Computed values

Mo-for-Co substitution at the Σ11 (113)[1-10] symmetric tilt grain boundary in cubic fluorite-type CoSi2, one segregated atom for every 0.94 nm² of boundary
functional: RPBE
remark: not checked against measurements
segregation energy from a substitutional site in bulk CoSi2 (negative if bound) (most stable site): -1.51 eV

the gas-phase reaction IrCl4 → IrCl3 + Cl
functional: PBE0-D3(BJ)
remark: not checked against measurements; a ground state's spin is unsure
bond dissociation enthalpy at 298 K: 237.3 kJ/mol
reaction entropy at 298 K and 1 bar: 140 J/(mol K)

wurtzite AlN with La on 33.3% of the cation sites, (0001) film at -3% biaxial strain, one quasi-random Al32La16N48 cell, single domain
functional: LDA
remark: the same calculation in r2SCAN+rVV10 missed its lab check; functionals disagree widely
piezoelectric constant d33,f of a clamped film (along its normal): 2.65 pm/V

splitting of adsorbed SiH3Cl into adsorbed SiH2Cl and one hydrogen adatom on the silicon-terminated (10-11) plane of hexagonal MoSi2
functional: harmonic transition-state theory on r2SCAN+rVV10//rev-vdW-DF2
remark: the same calculation in rev-vdW-DF2 missed its lab check on barriers; the saddle is mainly another motion than the bond's breaking; further bonds break past the saddle
log10 of the forward rate constant in s⁻¹ (200 °C): 9.6
log10 of the forward rate constant in s⁻¹ (300 °C): 10.0
log10 of the forward rate constant in s⁻¹ (400 °C): 10.3
log10 of the reaction probability per collision from the gas (300 °C): -2.2

one Sn atom on a freestanding ML h-BN membrane with a single N-site vacancy (V_N), at the first-order saddle point of the penetration path
functional: r2SCAN+rVV10
height above the sheet's mid-plane: 0.30 Å
Bader charge of Sn: 0.92 e
Hirshfeld moment of Sn: 0.23 μB
net spin moment: 1 μB
shortest Sn-N distance: 2.05 Å
shortest Sn-B distance: 2.06 Å

cluster of 3 Al atoms on the clean Ta termination of θ-TaN(0001), adsorption only, no surface reaction
functional: PBEsol
remark: the same calculation in r2SCAN+rVV10 missed its lab check
energy of the heaped or upright form less the flat-lying form: 2.56 eV

amorphous Ga-Zn oxide (Ga:Zn = 1:2), Ga atom (bonded to 4 O; 3.93 Å from the defect) at an O vacancy (charge +2; the missing O was bonded to 1 Ga and 2 Zn; nearest metals Zn at 2.1 Å, Ga at 2.5 Å, Zn at 2.5 Å, Ga at 2.6 Å and Ga at 3.7 Å)
functional: r2SCAN
remark: not checked against measurements; a learned potential made the glass; without the cell's charged background, about 0.2 eV higher per unit of positive charge; with the core hole its sign may differ
initial-state Ga 1s binding-energy shift (relative to its element's mean in the defect-free film): -0.07 eV
initial-state Ga 1s binding-energy shift (relative to the same atom without the defect): 0.02 eV

5-layer stack of GaSe in AbbA BccB CaaC AbbA BccB stacking, stacking listed bottom to top, anions in uppercase
functional: HSE06 on r2SCAN+rVV10 geometries
remark: not checked against measurements
calculated band gap: 2.04 eV

O vacancy with 2 N in place of 2 O beside it near the interface of amorphous Al2O3 on amorphous InGaZnO4, depth in a-InGaZnO4 = 6.4 Å, relative to interface 1
functional: r2SCAN
remark: one site in one model; shallow levels aren't counted; includes a wider rearrangement of the stack
stable charge with the Fermi level at the VBM of amorphous InGaZnO4: 4 e
stable charge with the Fermi level at the CBM of amorphous InGaZnO4: 0.00 e

wurtzite beryllium oxide (space group P6_3mc), H in an interstitial position, q = -1, defect density 1×10²⁰ cm⁻³, without phonon-carrier scattering, orientational average
functional: r2SCAN + T-matrix and Boltzmann transport
remark: this method missed its lab check on dopants that give free carriers; the defect's scattering is probably a little low
lattice thermal conductivity at 200 K: 310 W/(m K)
lattice thermal conductivity at 400 K: 145 W/(m K)
lattice thermal conductivity at 600 K: 99.1 W/(m K)

gaseous AlHI, name: hydridoiodoaluminium
functional: binary-encounter-Bethe (BEB) theory on Hartree-Fock orbitals with an ωB97M-V threshold
remark: not checked against measurements
total electron-impact ionization cross section at 50 eV: 9.49 Å²
total electron-impact ionization cross section at 70 eV: 9.13 Å²
total electron-impact ionization cross section at 100 eV: 8.18 Å²
total electron-impact ionization cross section at 200 eV: 5.78 Å²
total electron-impact ionization cross section at 500 eV: 3.11 Å²
total electron-impact ionization cross section at 1000 eV: 1.82 Å²

scandium trialuminide, close-packed ledge of type A, with a fourfold microfacet, on (111)-oriented surfaces, L12 structure, unreconstructed, one layer high, from the vicinal (223) surface with terraces 11.6 Å wide, second lowest-energy edge termination in PBEsol at midway chemical potentials, whose least coordinated atom is Al with 7 neighbours, with 0.33 fewer Sc atoms per period than the crystal and its terraces would have
functional: LDA on rescaled PBEsol geometries
remark: such dipoles came out smaller than the few measured ones
step dipole moment per period (positive if it lowers the work function): 0.321 D

the gas-phase abstraction ZrF4 + SiH3 → ZrF3 + SiH3F
functional: PBE0-D3(BJ)//ωB97X-D3(BJ)
remark: the same calculation in ωB97M-V missed its lab check on transition metals' reaction enthalpies
reaction enthalpy at 298 K: 31.3 kJ/mol

amorphous SiO2 with 4.1 OH per nm², H2 adsorbed on a full inhibitor layer of 2,2,6,6-tetramethyl-3,5-heptanedione (enol) (bound by Hthd + OH* → C11H19O2* + H2O; 1.4 per nm²), 1.45 nm² cell, gas at 10 Pa
functional: transition-state theory on ωB97M-V//r2SCAN+rVV10
remark: r2SCAN+rVV10 missed its lab check on layers' densities and losses; one patch of a glass that a learned potential made; the reference surface relaxed to a lower form; the slab has a lower form
log10 of the equilibrium fractional coverage by the intact molecule, ignoring reactions (250 °C): -8.2

wurtzite Ga0.75Sc0.25N with compensating vacancies on 2.08% of the cation sites and compensating vacancies on 2.08% of the N sites, stress-free, one quasi-random Ga35Sc12N47 cell, uniform polarization reversal through the layered hexagonal structure
functional: PBEsol
remark: not checked against measurements
switching barrier: 228.4 meV per formula unit
energy of the reversed state relative to the start, with the dopants left in place: 7.1 meV per formula unit

bilayer of PtSSe (S-Pt-Se from the bottom) on H-MoTe2 in AbA AcB stacking, stacking listed bottom to top, anions in uppercase, layers strained to a common in-plane lattice constant
functional: HSE06-D3(BJ) on r2SCAN+rVV10 geometries
remark: not checked against measurements
electrostatic potential step (vacuum above minus below): 679.6 mV

WF6 on hydroxylated monoclinic HfO2(001) with 7.6 bridging OH per nm², undissociated, 0.95 molecules/nm²
functional: r2SCAN+rVV10
net Bader charge on the adsorbate: -0.37 e
vacuum level shift on adsorption: 1.01 eV

gas-phase reaction RuO4 → RuO3 + O
functional: a collision-limit estimate on r2SCAN-D4//PBE0-D3(BJ)
remark: not checked against measurements
log10 of an upper bound on the high-pressure rate constant in s⁻¹ (200 °C): -31.5
log10 of an upper bound on the high-pressure rate constant in s⁻¹ (300 °C): -22.8
log10 of an upper bound on the high-pressure rate constant in s⁻¹ (400 °C): -16.7

Ta2O5 (amorphous, 4.7 surface OH per nm²), surface O atom (bonded to 3 Ta; 2.8 Å below the surface's top heavy atom)
functional: PBEsol ΔSCF on r2SCAN+rVV10 geometries
remark: its lab check passed, but had no case like this; one small patch, and a learned potential made the glass; the surface is metastable, as it has a lower form
core-level O 1s binding energy (from the vacuum level, calibrated to one measured line): 535.64 eV
core-level O 1s binding-energy shift (relative to the substrate's own line): 0.30 eV

amorphous phase of In-Ga-Zn-O with 3:1:2 cation stoichiometry, In atom (with a share of the trapped electrons; neighbours O at 2.22, 2.25, 2.28 and 2.35 Å; nearest metal In at 3.03 Å; 1.52 Å from the defect) at an O vacancy (charge 0; the missing O was bonded to 2 In and 1 Ga; nearest metals In at 1.5 Å, In at 1.6 Å, Ga at 2.9 Å, Ga at 3.1 Å and In at 3.4 Å)
functional: HSE06 ΔSCF on r2SCAN geometries
remark: not checked against measurements; a learned potential made the glass; it may ionize in a larger cell; includes a lasting rearrangement of the glass
core-level In 3d binding-energy shift (relative to its element's mean in the defect-free film): -0.46 eV

gas-phase reaction Rh(allyl)(CO)2 → Rh(allyl)(CO) + CO
functional: a collision-limit estimate on ωB97M(2)//PBE0-D3(BJ)
remark: not checked against measurements
log10 of an upper bound on the high-pressure rate constant in s⁻¹ (200 °C): -3.3
log10 of an upper bound on the high-pressure rate constant in s⁻¹ (300 °C): 0.5
log10 of an upper bound on the high-pressure rate constant in s⁻¹ (400 °C): 3.1

gas-phase dissociative electron attachment e⁻ + IrCp(CO)(CNMe) → IrCp(CO)⁻ + CNMe, CNMe: methyl isocyanide
functional: PBE0-D3(BJ)//ωB97X-D3(BJ)
remark: not checked against measurements
thermochemical threshold energy at 0 K: 1.55 eV

reaction CHCH2OH* + O* → CCH2OH* + OH* on the Ru(0001) surface
functional: rev-vdW-DF2
remark: not checked against measurements
reaction energy (each species adsorbed separately): 0.25 eV

cobalt (space group P6_3/mmc), Pd_Co at the prismatic ⟨a⟩ edge dislocation, Burgers vector b = 1/3⟨11-20⟩, dislocation line ∥ [0001], glide plane (1-100), defect spacing along the line 8.2 Å
functional: r2SCAN on RPBE geometries
remark: this method missed its lab check in other metals; this method wrongly puts fcc cobalt below hcp
binding energy to the dislocation (positive if they attract): 1.00 eV

silicon carbide (space group P6_3mc), interstitial H at the C core of the Frank partial of vacancy type, polytype 4H, Burgers vector b = 1/4[0001], line sense ⟨11-20⟩, fault lying in (0001), best core structure located, defects 12.3 Å apart along the core
functional: HSE06 on r2SCAN geometries
remark: not checked against measurements
most stable charge state (at the core, Fermi level at mid-gap): 0.00 e
most stable charge state (in the bulk, Fermi level at mid-gap): 1 e
transition level above the bulk valence band (+1/0, at the core): 1.53 eV
transition level above the bulk valence band (+1/-1, in the bulk): 1.77 eV

bare W(110), one impact of a neutral 25 eV F atom, incident along the normal, aimed at a point 0.1 Å from the highest W atom, on a line that passes 0.10 Å from W at the top and 1.48 Å from W 2.1 Å below the top, slab at 0 K, depths below the host's highest atom, negative above it
functional: r2SCAN molecular dynamics
remark: the pseudopotentials make the closest collision's repulsion too high; one trajectory, not a mean
distance from the projectile to its nearest atom (at 23.2 fs): 2.68 Å

the gas-phase reaction Ru(iPr-amd)2(CO)2 + H2 → RuH(iPr-amd)(CO)2 + HiPr-amd, iPr-amd: N,N'-diisopropylacetamidinato
functional: ωB97M-V//PBE0-D3(BJ)
remark: not checked against measurements
reaction enthalpy at 298 K: 69.3 kJ/mol
Gibbs energy of reaction at 298 K and 1 bar: 34 kJ/mol
Gibbs energy of reaction at 500 K and 1 bar: 9 kJ/mol
Gibbs energy of reaction at 700 K and 1 bar: -14 kJ/mol

interstitial C at the asymmetric 52.2° grain boundary (3 -4 0)/(2 -11 10) (Σ75) in CsCl-type NiAl, site ranked 35 of 108 from the most stable by a learned potential, 0.81 solute atoms per nm²
functional: r2SCAN
remark: may depend on the cell's size
shortest C-Ni distance: 1.89 Å
Voronoi volume of the C solute: 7.7 Å³

rhombohedral yttrium oxyfluoride, C at the F position
functional: G0W0 from r2SCAN + r2SCAN relaxation energies
remark: an unsure finite-size correction; the host's gap may be too narrow; not converged with the cell's size; not checked against measurements
transition level above valence band (+5/+3): 2.70 eV

amorphous phase of In-Ga-Zn-O with 1:1:2 cation stoichiometry, In atom (bonded to 6 O at 2.06 to 2.60 Å), non-defective cell, melt-quench realization 2
functional: LAK on r2SCAN geometries
remark: such values missed their lab check, which had only other elements; a learned potential made the glass
quadrupole coupling C_Q of ¹¹⁵In: -288 MHz

H-atom loss on electron ionization of gaseous MoHCl2 (products: MoCl2⁺ + H + 2 e⁻)
functional: B2GP-PLYP-D3(BJ)//ωB97X-D3(BJ)
remark: not checked against measurements
thermochemical threshold energy at 0 K: 10.97 eV

the δ-Ni2Si(010) / 4 atomic planes of hcp Ru(0001) / δ-Ni2Si(010) junction, listed from the bottom up, matched at 2:11:2 surface cells, strained by up to 2.3%, each crystal's close-packed rows turned from the last one's by 1° then 1°
functional: r2SCAN
remark: an idealized interface
interlayer spacing (between the Ru and the upper Ni2Si): 2.12 Å
shortest Ru-Si distance (between the Ru and the upper Ni2Si): 2.40 Å
shortest Ru-Ni distance (between the Ru and the upper Ni2Si): 2.44 Å